DFT results

When tetragonal Sn2Ir2La (#139) is calculated with HSE06, the elastic modulus C33 is 201.7 GPa, the elastic modulus C44 is 67.15 GPa, the Poisson's ratio νH in the Hill approximation is 0.283, the polycrystalline longitudinal sound velocity is 4.282 km/s, the S-wave velocity of the polycrystalline material is 2.356 km/s and the ΘD (elastic) is 279.7 K. When hexagonal PtRu6Rh (#187) (keeping the RhCo6Pt lattice) is calculated with r²SCAN, the elastic modulus C33 is 1170 GPa, the elastic modulus C44 is 226.9 GPa, the Poisson's ratio νH in the Hill approximation is 0.309, the polycrystalline longitudinal sound velocity is 7.960 km/s, the S-wave velocity of the polycrystalline material is 4.185 km/s and the ΘD (elastic) is 611.7 K. In the lab, ZrSi2 (Cmcm) shows a Poisson's ratio of 0.22 and a Debye temperature of 678 K. We ran PBEsol on hexagonal ZrSi2 (#181) and found that its elastic modulus C33 is 377.4 GPa, its elastic modulus C44 is 80.53 GPa, its Poisson's ratio νH in the Hill approximation is 0.209, its polycrystalline longitudinal sound velocity is 7.462 km/s, its S-wave velocity of the polycrystalline material is 4.525 km/s and its ΘD (elastic) is 587.7 K. When hexagonal ZnCr2N (#194) is calculated with PBEsol, the elastic modulus C33 is 343.0 GPa, the elastic modulus C44 is 122.3 GPa, the Poisson's ratio νH in the Hill approximation is 0.250, the polycrystalline longitudinal sound velocity is 6.498 km/s, the S-wave velocity of the polycrystalline material is 3.751 km/s and the ΘD (elastic) is 566.5 K. When tetragonal CuZrMg (#129) is calculated with PBEsol, the elastic modulus C33 is 104.4 GPa, the elastic modulus C44 is 54.80 GPa, the Poisson's ratio νH in the Hill approximation is 0.255, the polycrystalline longitudinal sound velocity is 4.865 km/s, the S-wave velocity of the polycrystalline material is 2.791 km/s and the ΘD (elastic) is 350.5 K. When tetragonal TiS2 (#137) is calculated with r2SCAN+D3(BJ), the elastic modulus C33 is 27.33 GPa, the elastic modulus C44 is 8.58 GPa and the Poisson's ratio νH in the Hill approximation is 0.273. When rhombohedral HfAl2MgO6 (#146) is calculated with r²SCAN, the elastic modulus C33 is 298.8 GPa, the elastic modulus C44 is 108.2 GPa, the Poisson's ratio νH in the Hill approximation is 0.263, the polycrystalline longitudinal sound velocity is 7.592 km/s, the S-wave velocity of the polycrystalline material is 4.308 km/s and the ΘD (elastic) is 669.5 K. When rhombohedral ordered CuIn0.5Ga0.5O2 (#166) is calculated with r²SCAN, the elastic modulus C33 is 427.6 GPa, the elastic modulus C44 is 24.41 GPa, the Poisson's ratio νH in the Hill approximation is 0.361, the polycrystalline longitudinal sound velocity is 5.813 km/s, the S-wave velocity of the polycrystalline material is 2.713 km/s and the ΘD (elastic) is 394.3 K. We ran HSE06 on Ru2Ge (P-62m) and found that its elastic modulus C33 is 388.4 GPa, its elastic modulus C44 is 149.1 GPa, its Poisson's ratio νH in the Hill approximation is 0.319, its polycrystalline longitudinal sound velocity is 6.080 km/s, its S-wave velocity of the polycrystalline material is 3.135 km/s and its ΘD (elastic) is 433.3 K. When tetragonal Sn5RuSc (#123) is calculated with PBEsol, the elastic modulus C33 is 114.6 GPa, the elastic modulus C44 is 25.28 GPa, the Poisson's ratio νH in the Hill approximation is 0.363, the polycrystalline longitudinal sound velocity is 3.882 km/s, the S-wave velocity of the polycrystalline material is 1.801 km/s and the ΘD (elastic) is 214.4 K. When Ag2CdGeS4 (I-42m) is calculated with r²SCAN, the elastic modulus C33 is 77.74 GPa, the elastic modulus C44 is 19.91 GPa, the Poisson's ratio νH in the Hill approximation is 0.380, the polycrystalline longitudinal sound velocity is 4.181 km/s, the S-wave velocity of the polycrystalline material is 1.840 km/s and the ΘD (elastic) is 217.5 K. We ran PBEsol on tetragonal AlCu6Ge (#123) and found that its elastic modulus C33 is 192.9 GPa, its elastic modulus C44 is 85.55 GPa, its Poisson's ratio νH in the Hill approximation is 0.335, its polycrystalline longitudinal sound velocity is 5.226 km/s, its S-wave velocity of the polycrystalline material is 2.604 km/s and its ΘD (elastic) is 379.2 K. When tetragonal Ni4MoHf5 (#123) (keeping the Hf5MoRu4 lattice) is calculated with r²SCAN, the elastic modulus C33 is 183.7 GPa, the elastic modulus C44 is 39.62 GPa, the Poisson's ratio νH in the Hill approximation is 0.352, the polycrystalline longitudinal sound velocity is 3.946 km/s, the S-wave velocity of the polycrystalline material is 1.887 km/s and the ΘD (elastic) is 245.1 K. When tetragonal LuBaTe2Br (#123) is calculated with HSE06, the elastic modulus C33 is 92.01 GPa, the elastic modulus C44 is 12.10 GPa, the Poisson's ratio νH in the Hill approximation is 0.283, the polycrystalline longitudinal sound velocity is 3.376 km/s, the S-wave velocity of the polycrystalline material is 1.859 km/s and the ΘD (elastic) is 185.0 K. We ran r²SCAN on tetragonal PaAsSe (#129) (remark: doubtful) and found that its elastic modulus C33 is 111.7 GPa, its elastic modulus C44 is 44.09 GPa, its Poisson's ratio νH in the Hill approximation is 0.297, its polycrystalline longitudinal sound velocity is 3.645 km/s, its S-wave velocity of the polycrystalline material is 1.957 km/s and its ΘD (elastic) is 228.8 K. When SnSb4Se7 (P-3m1) is calculated with r2SCAN+rVV10, the elastic modulus C33 is 42.15 GPa, the elastic modulus C44 is 23.20 GPa and the Poisson's ratio νH in the Hill approximation is 0.245. We ran PBEsol+D3(BJ) on tetragonal ordered Mg0.5Cd0.5Te (#115) and found that its elastic modulus C33 is 47.44 GPa, its elastic modulus C44 is 14.33 GPa, its Poisson's ratio νH in the Hill approximation is 0.379, its polycrystalline longitudinal sound velocity is 3.346 km/s, its S-wave velocity of the polycrystalline material is 1.476 km/s and its ΘD (elastic) is 154.4 K. We ran r2SCAN+rVV10 on trigonal Pt2NbSe5Te (#156) and found that its elastic modulus C33 is 27.76 GPa, its elastic modulus C44 is 15.96 GPa and its Poisson's ratio νH in the Hill approximation is 0.244. We ran r²SCAN on rhombohedral AuBa2P (#160) and found that its elastic modulus C33 is 44.68 GPa, its elastic modulus C44 is 14.44 GPa, its Poisson's ratio νH in the Hill approximation is 0.284, its polycrystalline longitudinal sound velocity is 2.829 km/s, its S-wave velocity of the polycrystalline material is 1.554 km/s and its ΘD (elastic) is 155.0 K. We ran PBEsol on MgAs2O6 (P-31m) and found that its elastic modulus C33 is 184.0 GPa, its elastic modulus C44 is 57.91 GPa, its Poisson's ratio νH in the Hill approximation is 0.258, its polycrystalline longitudinal sound velocity is 7.176 km/s, its S-wave velocity of the polycrystalline material is 4.099 km/s and its ΘD (elastic) is 627.5 K. We ran r²SCAN on rhombohedral CdSiBr6 (#148) and found that its elastic modulus C33 is 65.63 GPa, its elastic modulus C44 is 15.67 GPa, its Poisson's ratio νH in the Hill approximation is 0.277, its polycrystalline longitudinal sound velocity is 3.200 km/s, its S-wave velocity of the polycrystalline material is 1.777 km/s and its ΘD (elastic) is 195.7 K. We ran PBEsol on tetragonal Ir2YGe2 (#129) and found that its elastic modulus C33 is 261.8 GPa, its elastic modulus C44 is 53.62 GPa, its Poisson's ratio νH in the Hill approximation is 0.364, its polycrystalline longitudinal sound velocity is 4.588 km/s, its S-wave velocity of the polycrystalline material is 2.119 km/s and its ΘD (elastic) is 273.8 K. We ran PBEsol on Sr2In6Si (P-3m1) and found that its elastic modulus C33 is 69.76 GPa, its elastic modulus C44 is 20.59 GPa, its Poisson's ratio νH in the Hill approximation is 0.297, its polycrystalline longitudinal sound velocity is 3.375 km/s, its S-wave velocity of the polycrystalline material is 1.812 km/s and its ΘD (elastic) is 202.7 K. When Cu6InSn (P-6m2) is calculated with PBEsol, the elastic modulus C33 is 222.2 GPa, the elastic modulus C44 is 54.61 GPa, the Poisson's ratio νH in the Hill approximation is 0.350, the polycrystalline longitudinal sound velocity is 4.455 km/s, the S-wave velocity of the polycrystalline material is 2.141 km/s and the ΘD (elastic) is 299.2 K.